DFT results

Y3HfN4 in Cmmm
functional: r²SCAN
percent a-axis strain at 1% volumetric strain: 0.33
Δb/b (%) per 1% ΔV/V: 0.33
Δc/c (%) per 1% ΔV/V: 0.34

1T-TaS2
functional: r2SCAN+rVV10
percent a-axis strain at 1% volumetric strain: 0.13
Δc/c (%) per 1% ΔV/V: 0.74

Hf2N2Se in P63/mmc
functional: r²SCAN
percent a-axis strain at 1% volumetric strain: 0.30
Δc/c (%) per 1% ΔV/V: 0.39

ThCr2Si2-type YIr2Si2
functional: r²SCAN
percent a-axis strain at 1% volumetric strain: 0.30
Δc/c (%) per 1% ΔV/V: 0.40

ordered ZnGe0.5Si0.5N2 in I-4
functional: r²SCAN
percent a-axis strain at 1% volumetric strain: 0.34
Δc/c (%) per 1% ΔV/V: 0.32

InGeSe in R-3m
functional: r2SCAN+rVV10
percent a-axis strain at 1% volumetric strain: 0.20
Δc/c (%) per 1% ΔV/V: 0.59

FeGa2S4 in I-42m
functional: r²SCAN
percent a-axis strain at 1% volumetric strain: 0.29
Δc/c (%) per 1% ΔV/V: 0.41

Cu2HgO4 in I41/amd
functional: r²SCAN
percent a-axis strain at 1% volumetric strain: 0.14
Δc/c (%) per 1% ΔV/V: 0.72